Q: What does DFT-r2SCAN give for a neutral nitrogen-site vacancy (site 1 of 8) in Hf2N8Si3Zr (P1, triclinic) (28-site supercell)?
A: The theoretical widest DOS gap near the Fermi level EF is 0.706 eV and the theoretical gap between the highest occupied and lowest unoccupied levels is 0.619 eV.

Q: What does SevenNet-0 (machine-learned potential) give for Ti substituting for Zr in HfZrN2 (P-6m2) (1 in 9)?
A: The substitution energy E_sub is -0.04 eV.